DFT results

DFT-r2SCAN run on germanium at the coincidence-lattice interface of rhodium (111) with the oxygen-terminated (0001) face of α-quartz SiO2, substituting on the most open Rh site, one solute atom per 0.81 nm², matched at 13:4 surface cells, rotated by 13.9°, SiO2 strained by -1.5% and -1.5% (remark: not checked against measurements; an idealized interface, with no sites tried inside the SiO2; may depend strongly on the coverage) finished: ΔE_seg (bulk Rh substitutional reference, negative = exothermic segregation) = -0.75 eV
r2SCAN+rVV10 run on clean InAs(001)-β2(2×4), reaction Al(CH3)3(g) → Al(CH3)2* + CH3* (dissociative adsorption; Al(CH3)2 goes to the As atom and CH3 to the In atom) at a threefold atom at the trench's edge and the dimer atom that it bears (bare In and bare As), 2.96 nm² cell finished: formed Al-As bond length in the final state (FS) = 2.40 Å, formed C-In bond length in the final state (FS) = 2.19 Å